Computed values

Crystal  Space group  System  Method  Remark  Result
Ta4MoVC6 (tantalum molybdenum vanadium carbide)  C2/m  -  r²SCAN  -  density of states within about 0.4 eV of the Fermi level 0.416 states/eV per atom
Ag2CdSiS4  I-42m  (100) surface, 11.0 Å film  HSE06  -  electron affinity 4.71 eV
WV2IrO8 (tungsten vanadium iridium oxide)  Imm2  Sc-on-vanadium substitution (site 2 of 2), site fraction 1/6  BLYP  doubtful: it includes the strain energy of another functional's geometry  substitution energy -2.61 eV
intermetallic Ti5Sn3  P63/mcm  -  r2SCAN+SOC  -  density of states within about 0.4 eV of the Fermi level 0.839 states/eV per atom
Si2SeS  C2  -  LDA  doubtful: it relaxed to a cell whose proportions differ from the given one's by over 8%  energy of mixing from SiS and SiSe in the C2/m structure 0.119 meV/atom
Ti3CrN4 (titanium chromium nitride)  R-3m  (11-20) surface, film thickness 7.4 Å  HSE06  doubtful: the result may have an error that comes from the set-up or the analysis  largest spin moment on one atom 2.635 μB
SnPb2Mg2Se2Te3  Imm2  -  PBEsol  doubtful: the cell and its end members may not have kept one structure  energy of mixing from Pb3Mg2Se2Te3 and Sn3Mg2Se2Te3 in the Immm structure 0.844 meV/atom
intermetallic Au9CuIn2  P4/mmm  Pt-on-Au substitution (site 3 of 4), site fraction 1/18  HSE06  -  density of states within about 0.4 eV of the Fermi level 0.249 states/eV per atom
Mg2Cd4S4TeSe  Cm  -  PBE0-1/3  -  calculated band gap 3.56 eV
KRhTe2 (potassium rhodium telluride)  R3m  Pt-on-Rh substitution, site fraction 1/7  r²SCAN  -  lattice constant a 4.105 Å; lattice constant c 23.39 Å; mean distance from the doped site to its 6 nearest neighbours 2.743 Å; change in volume per atom 0.618 %
LaPd4ZnAl2  R-3m  In substituting for Zn, 1 in 4  OFR2  -  density of states within about 0.4 eV of the Fermi level 0.460 states/eV per atom
Mo2SSeTe2  Cm  2D sheet, 1L nanosheet  HSE06+D3  -  calculated smallest direct gap 1.848 eV